At the SCAN level, TaHf2NbSi4 [Pmmm, No. 47] shows an electronic density of states near the Fermi level (within about 0.2 eV) of 0.443 states/eV per atom.

According to vdW-DF-cx, NiAs-type NiSe (+2% biaxial strain in the (11-20) plane, other dimensions held) has an electronic density of states near the Fermi level (within about 0.2 eV) of 0.709 states/eV per atom, a strain energy per atom of 9.269 meV per atom and a direction-averaged in-plane stress σip (positive for tension) of 4.780 GPa.

According to r2SCAN+rVV10, VWS2Se2 [P3m1, No. 156] has an electronic density of states near the Fermi level (within about 0.2 eV) of 0.111 states/eV per atom, a spin polarization ratio near the Fermi energy of -49.60 % and a maximum local spin moment of 1.037 μB.

According to SCAN, TaN [P6_3/mmc, No. 194] has an electronic density of states near the Fermi level (within about 0.2 eV) of 0.150 states/eV per atom and an avg. Fermi velocity vF of 4.069 10⁵ m/s.

At the PBEsol level, hcp Ru (at 10 GPa) shows an electronic density of states near the Fermi level (within about 0.2 eV) of 0.763 states/eV per atom, an avg. Fermi velocity vF of 6.812 10⁵ m/s and a melting point of 3024 K. As measured, Ru (cph, P63/mmc) at ambient pressure has a melting point of 2310 °C, or 2583 K.

According to LDA, C15 TaCo2 [Fd-3m, No. 227] (on the lattice of ZrCo2) has an electronic density of states near the Fermi level (within about 0.2 eV) of 1.537 states/eV per atom, a spin polarization ratio near the Fermi energy of -11.62 % and a maximum local spin moment of 0.240 μB.

At the PBEsol level, SbAl [I41/amd] shows an electronic density of states near the Fermi level (within about 0.2 eV) of 0.518 states/eV per atom and an avg. Fermi velocity vF of 10.59 10⁵ m/s.

At the r2SCAN+rVV10 level, Mo2Co [Fm-3m, No. 225] shows an electronic density of states near the Fermi level (within about 0.2 eV) of 1.187 states/eV per atom and an avg. Fermi velocity vF of 3.517 10⁵ m/s.

At the SCAN level, PbCuPF [P4/mmm, No. 123] (on the lattice of SnCuPF) shows an electronic density of states near the Fermi level (within about 0.2 eV) of 0.152 states/eV per atom and an avg. Fermi velocity vF of 12.59 10⁵ m/s.

At the PBE level, RuCoSi4 [R-3m, No. 166] (at 4 GPa) shows an electronic density of states near the Fermi level (within about 0.2 eV) of 0.350 states/eV per atom.

At the LDA level, Ti3Co3Ge2Si [P-6] (+2.4% uniaxial strain along [1-100]) shows an electronic density of states near the Fermi level (within about 0.2 eV) of 0.835 states/eV per atom.

At the PBE level, GdCuSb [P6_3/mmc, No. 194] (remark: doubtful) shows an electronic density of states near the Fermi level (within about 0.2 eV) of 1.067 states/eV per atom and a spin polarization ratio near the Fermi energy of -57.67 %.